At the SevenNet-l3i5 (machine-learned potential) level, trigonal RbAlMo₂O₈ (rubidium aluminium molybdate) (P-3m1, No. 164) shows a volume per atom of 18.0 Å³/atom.
At the HSE03+SOC level, hexagonal C1 Hf1 Sb1 Ta1 (P-6m2, No. 187) shows a volume per atom of 16.4 Å³/atom.
At the optB88-vdW level, tetragonal Ge1 Mg1 Ta1 (P4/nmm, No. 129) shows a density of states within about 0.2 eV of the Fermi energy of 0.401 states/eV per atom.
At the PET-OMat-S+D3(BJ) (machine-learned potential) level, Bi2TeSe2 (C2/m) shows a highest Γ-point phonon frequency of the simulation cell of 163.2 1/cm and a formation energy referenced to the R-3m phases of Bi₂Te₃ and Bi₂Se₃ of -9.852 meV/atom.
According to DFT (PBEsol), trigonal Al1 Ga4 P6 Y1 (P3m1, No. 156) has a volume per atom of 21.6 Å³/atom.
According to DFT (PBEsol), orthorhombic Cd5 Se3 Te2 (Imm2, No. 44) ((010) biaxial strain, ε = -1.6%) (remark: without LO-TO splitting) has a highest Γ-point phonon frequency of 192 1/cm.
At the DFT (PBEsol) level, orthorhombic Hf1 Nb1 Si1 (Ima2, No. 46) shows a bulk modulus of 174 GPa.
At the hybrid DFT (HSE06) level, orthorhombic Br2 Li1 Rb1 (Immm, No. 71) (P = 1.5 GPa) shows a calculated minimum direct band gap of 5.511 eV.